DFT results

| Crystal | Space group | System | Method | Remark | Isotropic hyperfine coupling constant of ¹⁷⁷Hf [MHz] | ¹⁷⁷Hf dipolar HFC A_dip (A∥ = A_iso + 2A_dip) [MHz] |
|---|---|---|---|---|---|---|
| monoclinic HfO₂ | P2₁/c | defect pair of substitutional Ta on the Hf site and substitutional Ca on the Hf site (Ta_{Hf}–Ca_{Hf}), charge 0, spin 1/2, about C1 symmetry, nucleus: Hf with 7 O at 2.02 to 2.36 Å, 2.04 Å from the atom with the most spin | r2SCAN on HSE06 geometries | this charge is never the stable one; the isotropic part lacks core polarization | -23.0 | -1.00 |
| HfO₄Zr | Pc | defect pair of substitutional Ga on the Hf site and substitutional F on the O site (Ga_{Hf}–F_{O}), polar orthorhombic phase, Hf and Zr in alternate (001) planes, charge +1, spin 1/2, on the O site with 2 Hf and 1 Zr at a mean 2.11 Å, about C1 symmetry, nucleus: Hf with 7 O at 2.01 to 2.40 Å, 2.4 Å from the atom with the most spin | DD-PBE0 on HSE06 geometries | a lower, rearranged state exists; the isotropic part lacks core polarization | -10.1 | -0.65 |